Computed values

GaSbTe (Pbam) | r²SCAN+D4 | heat of formation: -0.29 eV atom⁻¹
BaLuCuSe3 (Cmcm) | DFT-r2SCAN | heat of formation: -1.80 eV atom⁻¹
In8Ga24BiP31 (R3m) | r²SCANh | heat of formation: -0.46 eV atom⁻¹
rhodium molybdenum telluride (RhMoTe4) (C2/m) | r²SCAN+D4 | heat of formation: -0.34 eV atom⁻¹